PBEsol predicts that lanthanum copper antimonide (La3Cu3Sb4) (space group I-43d, No. 220) ((110) plane strained biaxially by +1.5%) has an atomic volume of 24 Å^3/atom.